HSE06+D3 predicts that Ba2TeSeS2 (Pm) has an energy of mixing from BaSeS and BaTeS in the Cmcm structure of 5.101 meV/atom.

r²SCAN gives a (110) film of YPdNiIn (about 9 Å thick, with Pb for the outermost In) a work function of 3.36 eV.

r2SCAN+SOC predicts that K2Li2ThS4 (C2/m) (remark: doubtful) has a hole mass (harmonic mean over directions) of 4.064 m_e.

MS0 predicts that the (001) face of MgSi2O5 (Cmcm) (14.4 Å thick layer) (remark: doubtful: it includes the strain energy of another functional's geometry) has a surface energy of 0.88 J/m2.

r²SCAN predicts that the (100) face of Mo3CrC4 (Imm2) (5.7 Å thick layer) has a surface energy of 3.41 J/m2.

HSE predicts that Fe6In2Sn3Pb (Imm2) (remark: not the ground state) has a density of states within about 0.4 eV of the Fermi level of 0.358 states/eV per atom, a spin polarisation near the Fermi level of -17.55 %, a largest spin moment on one atom of 3.013 μB and an energy of mixing from Fe3InSn2 and Fe3InPb2 in the P6/mmm structure of 3.832 meV/atom.

GGA-PBEsol gives the (311) face of β1-trinickel silicide (4.2 Å thick layer) a surface energy of 2.52 J/m2.

HSE predicts that the (11-20) surface of TiNb3C2As2 (P3m1) (4.9 Å film) has a calculated band gap of 0.00 eV.

GGA-PBEsol gives the neutral point defect V_Se (site 2 of 3) in La3MnGaSe7 (P63) (cell size N_atoms = 24) (remark: not the ground state) a largest shift of a host atom of 0.558 Å.

r²SCAN predicts that MnCuGa (P-62m) has a magnetic moment of 1.22 μB/atom.

HSE gives the (11-20) face of MgBeZn2Te4 (P3m1) (4.2 Å thick layer) a calculated band gap of 3.78 eV.

r²SCAN gives zinc silicate (Zn2SiO4) (I-42m) a formation energy of -2.26 eV/atom. As measured, Zn2SiO4 (willemite, R-3) has a formation enthalpy of -1636.5 kJ/mol (298 K).